{"compound": "IrGeSe", "space_group": "P21", "method": "PET-OMAD-S (machine-learned potential)", "bulk modulus K [GPa]": 144}
{"compound": "palladium(II) selenite", "space_group": "No. 11", "method": "rev-vdW-DF2", "bulk modulus K [GPa]": 29}
{"compound": "Ba4Sn2SiGe9", "space_group": "No. 8", "method": "PET-MAD-S 1.6 (machine-learned potential)", "bulk modulus K [GPa]": 33}
{"compound": "Ca2Mg3Zn", "space_group": "P63/mmc", "method": "MACE-MPA-0 (machine-learned potential)", "bulk modulus K [GPa]": 32}
{"compound": "Au7Cd2Ga2", "space_group": "No. 12", "method": "DFT (r2SCAN)", "bulk modulus K [GPa]": 82}
{"compound": "Sc8C2N2Se3S", "space_group": "No. 12", "method": "PET-OMAD-S (machine-learned potential)", "bulk modulus K [GPa]": 127}
{"compound": "Ti2VGe6", "space_group": "C222", "method": "PET-OMat-S (machine-learned potential)", "bulk modulus K [GPa]": 119}
{"compound": "LuSc5IrO12", "space_group": "No. 1", "method": "hybrid DFT (HSE06)", "bulk modulus K [GPa]": 175}
{"compound": "ScTlGeBr6", "space_group": "No. 149", "method": "DFT-PBEsol", "bulk modulus K [GPa]": 17}
{"compound": "Sc2Fe3RuC2P2", "space_group": "No. 8", "method": "PET-OMat-S (machine-learned potential)", "bulk modulus K [GPa]": 205}
{"compound": "La3Rh2InGa2", "space_group": "No. 38", "method": "SevenNet-0 (machine-learned potential)", "bulk modulus K [GPa]": 62}
{"compound": "Sb4SiSe7S", "space_group": "R3m", "method": "DFT-PBEsol", "bulk modulus K [GPa]": 36}
{"compound": "InSbTe2S", "space_group": "No. 8", "method": "PET-OMat-S+D3(BJ) (machine-learned potential)", "bulk modulus K [GPa]": 34}
{"compound": "CuAlSeTe", "space_group": "Cc", "method": "DFT (r2SCAN)", "bulk modulus K [GPa]": 63}
{"compound": "ZrTiAs2Te2", "space_group": "No. 44", "method": "DFT-PBEsol", "bulk modulus K [GPa]": 94}
{"compound": "Ca3Hg2AsP3", "space_group": "Cm", "method": "PET-OMAD-S (machine-learned potential)", "bulk modulus K [GPa]": 54}
{"compound": "BaIrNiZn", "space_group": "R3m", "method": "MACE-MPA-0 (machine-learned potential)", "bulk modulus K [GPa]": 70}
{"compound": "ZnPb3Se4", "space_group": "No. 221", "method": "MACE-MPA-0 (machine-learned potential)", "bulk modulus K [GPa]": 47}
{"compound": "La2Zn6SiGe", "space_group": "No. 38", "method": "DFT (r2SCAN)", "bulk modulus K [GPa]": 83}
{"compound": "Nb2W2CN3", "space_group": "P3m1", "method": "PET-OMat-S (machine-learned potential)", "bulk modulus K [GPa]": 339}
{"compound": "ScTiAg4", "space_group": "No. 123", "method": "DFT-PBEsol", "bulk modulus K [GPa]": 118}
{"compound": "CdIn2SiAs4", "space_group": "No. 121", "method": "vdW-DF-cx", "bulk modulus K [GPa]": 56}
{"compound": "Zr6C3O2", "space_group": "No. 12", "method": "MACE-MPA-0 (machine-learned potential)", "bulk modulus K [GPa]": 181}
{"compound": "ZnWN2", "space_group": "No. 194", "method": "DFT-PBEsol", "bulk modulus K [GPa]": 286}
{"compound": "BaSr2Cu", "space_group": "No. 166", "method": "DFT-PBEsol", "bulk modulus K [GPa]": 13}
{"compound": "BaSr2CaO4", "space_group": "No. 123", "method": "rigid-ion Morse (force field)", "bulk modulus K [GPa]": 74}
{"compound": "Mn3Co2Te6", "space_group": "No. 148", "method": "DFT-PBEsol", "bulk modulus K [GPa]": 65}
{"compound": "Ta2Pd4Au3", "space_group": "No. 12", "method": "MACE-MPA-0 (machine-learned potential)", "bulk modulus K [GPa]": 201}
{"compound": "ZrTiV4Ge4", "space_group": "No. 83", "method": "PET-OMat-S (machine-learned potential)", "bulk modulus K [GPa]": 146}
{"compound": "BaSr2Au3In9", "space_group": "Fmm2", "method": "PET-OMAD-S (machine-learned potential)", "bulk modulus K [GPa]": 51}
{"compound": "Mg8Ga", "space_group": "No. 139", "method": "MACE-MPA-0 (machine-learned potential)", "bulk modulus K [GPa]": 37}
{"compound": "Zn2SiF8", "space_group": "No. 12", "method": "PET-MAD-S 1.6 (machine-learned potential)", "bulk modulus K [GPa]": 79}